Calculated properties

Task: estimate the transition-state theory on ωB97M-V//r²SCAN+rVV10 result for tetrakis(dimethylamido)molybdenum adsorbed on a full inhibitor layer of (dimethylamino)trimethylsilane (bound by SiMe3(NMe2) + H* → SiC3H9* + C2H7N; 2.8 per nm²) on OH-terminated amorphous SiO₂ (4.1 OH nm⁻²) (slab cell with a surface area of 1.45 nm²) (remark: not checked against measurements; one patch of a glass that a learned potential made; the slab has a lower form; with estimated vibrations).
Answer: log10(k_des/s⁻¹) for molecular desorption at 150 °C 12.5

Task: estimate the transition-state theory on optB88-vdW//r²SCAN+rVV10 result for tricarbonyl(trimethylenemethane)ruthenium adsorbed on a full inhibitor layer of butanethiol (bound by BuSH → C4H9S* + H*; 5.1 per nm²) on clean TiSi₂(001) with the C54 structure (slab cell with a surface area of 1.57 nm²) (remark: not checked against measurements; the slab has a lower form; with estimated vibrations).
Answer: log10(k_des/s⁻¹) for molecular desorption at 150 °C 12.2

Q: What does transition-state theory on r²SCAN+rVV10 give for bis(ethylcyclopentadienyl)ruthenium adsorbed on a full inhibitor layer of bis(dimethylamino)dimethylsilane (bound by SiMe2(NMe2)2 + H* → SiC4H12N* + C2H7N; 3.1 per nm²) on amorphous Ta2O5 with 4.7 OH per nm² (1.27 nm² cell) (remark: not checked against measurements; one patch of a glass that a learned potential made; the slab has a lower form; with estimated vibrations)?
A: The log10(k_des/s⁻¹) for molecular desorption at 150 °C is 12.0.

Task: estimate the transition-state theory on optB88-vdW//r²SCAN+rVV10 result for tetrakis(tert-butoxo)hafnium adsorbed on a full inhibitor layer of bis(dimethylamino)dimethylsilane (bound by SiMe2(NMe2)2 → SiC4H12N* + C2H6N*; 1.3 per nm²) on bare W(110) (1.48 nm² cell) (remark: not checked against measurements; with estimated vibrations).
Answer: log10(k_des/s⁻¹) for molecular desorption at 150 °C 8.2, log10(k_des/s⁻¹) for molecular desorption at 250 °C 10.7 and log10(k_des/s⁻¹) for molecular desorption at 350 °C 12.3

Q: What does transition-state theory on optB88-vdW//r²SCAN+rVV10 give for tetrakis(dimethylamido)hafnium adsorbed on a full inhibitor layer of butylphosphonic acid (bound by BuPO3H2 + OH* → PC4H10O3* + H2O; 5.6 per nm²) on Cu₂O(100) with 5.6 bridging OH/nm² (model of native copper oxide) (slab cell with a surface area of 1.43 nm²) (remark: not checked against measurements; with estimated vibrations)?
A: The log10(k_des/s⁻¹) for molecular desorption at 150 °C is 11.4 and the log10(k_des/s⁻¹) for molecular desorption at 250 °C is 12.9.

Task: estimate the transition-state theory on ωB97M-V//r²SCAN+rVV10 result for BCl3 adsorbed on Si₀.₅Ge₀.₅(100)-(2×1):H (1 H per dimer atom) (slab cell with a surface area of 1.22 nm²) (remark: not checked against measurements; one random arrangement of the alloy).
Answer: log10(k_des/s⁻¹) for molecular desorption at 150 °C 12.4 and log10(k_des/s⁻¹) for molecular desorption at 250 °C 13.0

Q: What does transition-state theory on ωB97M-V//r²SCAN+rVV10 give for PCl3 adsorbed on H-terminated Si(110) (one H per top-layer Si atom) (slab cell with a surface area of 1.25 nm²) (remark: not checked against measurements)?
A: The log10(k_des/s⁻¹) for molecular desorption at 150 °C is 12.8.

Q: What does transition-state theory on optB88-vdW//r²SCAN+rVV10 give for HfCl4 adsorbed on a full inhibitor layer of 1-hexyne (bound by BuCCH → C6H9* + ½ H2; 6.1 per nm²) on clean Cu(111) (slab cell with a surface area of 1.48 nm²) (remark: not checked against measurements; with estimated vibrations)?
A: The log10(k_des/s⁻¹) for molecular desorption at 150 °C is 12.7.

Q: What does transition-state theory on rev-vdW-DF2//r²SCAN+rVV10 give for (cyclopentadienyl)tris(dimethylamido)hafnium adsorbed on a full inhibitor layer of hexanethiol (bound by HexSH → C6H13S* + ½ H2; 5.7 per nm²), less one molecule per cell, on clean Ru(0001) (slab cell with a surface area of 1.57 nm²) (remark: not checked against measurements; with estimated vibrations)?
A: The log10(k_des/s⁻¹) for molecular desorption at 150 °C is 12.7.

Q: What does transition-state theory on optB88-vdW//r²SCAN+rVV10 give for H2 adsorbed on TiN(111) capped with a complete F layer in place of the next N layer (slab cell with a surface area of 0.93 nm²) (remark: not checked against measurements)?
A: The log10(k_des/s⁻¹) for molecular desorption at 150 °C is 11.6, the log10(k_des/s⁻¹) for molecular desorption at 250 °C is 11.6, the log10(k_des/s⁻¹) for molecular desorption at 350 °C is 11.5 and the log10(k_des/s⁻¹) for molecular desorption at 450 °C is 11.5.

Task: estimate the transition-state theory on r²SCAN+rVV10 result for bis(ethylbenzene)molybdenum adsorbed on a full inhibitor layer of butanethiol (bound by BuSH → C4H9S* + ½ H2; 5.9 per nm²), less one molecule per cell, on clean Mo(110) (slab cell with a surface area of 1.54 nm²) (remark: not checked against measurements; a structure isn't fully relaxed; with estimated vibrations).
Answer: log10(k_des/s⁻¹) for molecular desorption at 150 °C 12.0

Task: estimate the transition-state theory on optB88-vdW//r²SCAN+rVV10 result for tetrakis(dimethylamido)hafnium adsorbed on a full inhibitor layer of acetylacetone (enol) (bound by Hacac → C5H7O2* + ½ H2; 2.4 per nm²) on clean Pt(111) (slab cell with a surface area of 1.67 nm²) (remark: not checked against measurements; with estimated vibrations).
Answer: log10(k_des/s⁻¹) for molecular desorption at 150 °C 10.5 and log10(k_des/s⁻¹) for molecular desorption at 250 °C 12.9

Q: What does transition-state theory on ωB97M-V//r²SCAN+rVV10 give for H2 adsorbed on a full inhibitor layer of (dimethylamino)trimethylsilane (bound by SiMe3(NMe2) + H* → SiC3H9* + C2H7N; 3.0 per nm²) on hydroxylated monoclinic ZrO₂(-111) with 4.5 bridging OH nm⁻² (slab cell with a surface area of 1.33 nm²) (remark: r2SCAN+rVV10 missed its lab check on layers' densities and losses)?
A: The log10(k_des/s⁻¹) for molecular desorption at 150 °C is 11.4, the log10(k_des/s⁻¹) for molecular desorption at 250 °C is 11.3, the log10(k_des/s⁻¹) for molecular desorption at 350 °C is 11.2 and the log10(k_des/s⁻¹) for molecular desorption at 450 °C is 11.2.

Task: estimate the transition-state theory on rev-vdW-DF2//r²SCAN+rVV10 result for H2 adsorbed on amorphous TiO2 with 4.1 OH per nm², carrying the product of O-H* + MoF6 → O-MoF5* + HF (with that O pulled off the surface in the product's settled form) (slab cell with a surface area of 1.46 nm²) (remark: not checked against measurements; one patch of a glass that a learned potential made; the precursor's own reaction is doubtful; the reference surface relaxed to a lower form).
Answer: log10(k_des/s⁻¹) for molecular desorption at 150 °C 12.3, log10(k_des/s⁻¹) for molecular desorption at 250 °C 12.2, log10(k_des/s⁻¹) for molecular desorption at 350 °C 12.0 and log10(k_des/s⁻¹) for molecular desorption at 450 °C 11.9

Q: What does transition-state theory on rev-vdW-DF2//r²SCAN+rVV10 give for tetrakis(dimethylamido)hafnium adsorbed on a full inhibitor layer of ethanol (bound by EtOH + OH* → C2H5O* + H2O; 5.9 per nm²) on OH-terminated amorphous HfO₂ (6.7 OH nm⁻²) (slab cell with a surface area of 1.19 nm²) (remark: not checked against measurements; one patch of a glass that a learned potential made; with estimated vibrations)?
A: The log10(k_des/s⁻¹) for molecular desorption at 150 °C is 12.3.

Q: What does transition-state theory on HSE06-D3(BJ)//r²SCAN+rVV10 give for MoF6 adsorbed on 4H-SiC(0001), with one OH on each top Si atom (0.98 nm² cell) (remark: not checked against measurements; an electron probably moves on adsorption; its electronic state is in doubt; on the hexagonally stacked one of this polytype's two terraces)?
A: The log10(k_des/s⁻¹) for molecular desorption at 150 °C is 12.7.

Q: What does transition-state theory on r²SCAN+rVV10 give for MoCl5 adsorbed on a full inhibitor layer of CF3COOH (bound by CF3COOH + OH* → C2O2F3* + H2O; 3.6 per nm²) on OH-terminated amorphous Al₂O₃ (7.2 OH nm⁻²) (slab cell with a surface area of 1.11 nm²) (remark: not checked against measurements; one patch of a glass that a learned potential made; the slab has a lower form; with estimated vibrations)?
A: The log10(k_des/s⁻¹) for molecular desorption at 250 °C is 12.0.

Task: estimate the transition-state theory on r²SCAN+rVV10 result for tricarbonyl(trimethylenemethane)ruthenium adsorbed on a full inhibitor layer of hexafluoroacetylacetone (enol) (bound by Hhfac + NH2* → C5HO2F6* + NH3; 1.7 per nm²) on a-Si₃N₄ with 4.3 NH₂/nm² and 4.3 NH/nm² (slab cell with a surface area of 1.16 nm²) (remark: not checked against measurements; one patch of a glass that a learned potential made; the slab has a lower form; with estimated vibrations).
Answer: log10(k_des/s⁻¹) for molecular desorption at 150 °C 12.2

Q: What does transition-state theory on ωB97M-V//r²SCAN+rVV10 give for GeH4 adsorbed on Ge(100)-2×1:H, with a single H on every dimer atom (slab cell with a surface area of 1.28 nm²) (remark: not checked against measurements)?
A: The log10(k_des/s⁻¹) for molecular desorption at 150 °C is 12.0, the log10(k_des/s⁻¹) for molecular desorption at 250 °C is 12.4, the log10(k_des/s⁻¹) for molecular desorption at 350 °C is 12.6 and the log10(k_des/s⁻¹) for molecular desorption at 450 °C is 12.8.

Task: estimate the transition-state theory on optB88-vdW//r²SCAN+rVV10 result for HfCl4 adsorbed on a full inhibitor layer of ethanol (bound by EtOH → C2H5O* + ½ H2; 5.4 per nm²), less one molecule per cell, on clean Co(0001) (slab cell with a surface area of 1.47 nm²) (remark: not checked against measurements; it binds more strongly between the inhibitors; rates may be too high at low temperature; the reference layer relaxed to a lower form; with estimated vibrations).
Answer: log10(k_des/s⁻¹) for molecular desorption at 150 °C 12.4